Simulation summary

HfTiPd2W2 (Imm2) by r²SCAN -> lowest Γ-point phonon frequency excluding acoustic modes (imaginary reported as negative) -29.28 cm-1
NiCo₂YB (P4/mmm), same cell size and shape as YRh₂NiB by r2SCAN+SOC -> density of states within about 0.2 eV of the Fermi energy 0.484 states/eV per atom, maximum atom-resolved spin moment 1.641 μ_B, largest orbital moment magnitude on any atom 0.045 μ_B